WMo2C3 (P-6m2), neutral W vacancy, 24-atom cell, from the pure elements
functional: DFT-r2SCAN
energy of formation: 6.02 eV

orthorhombic Ta$_{3}$Hf(010) surface (Cmmm, no. 65), thickness t = 9.5 Å
functional: DFT-PBEsol
mean NN distance: 2.801 Å
vertical distance between the film's topmost and bottommost nuclei: 7.620 Å
shortest nearest-neighbor distance: 2.734 Å

ScGaAlN3 (Imm2), (010) surface, 8.8 Å film
functional: HSEsol
calculated minimum direct band gap: 3.157 eV

PtAu (P-6m2)
functional: r²SCAN+rVV10
formation energy from the elements: 0.05 eV atom⁻¹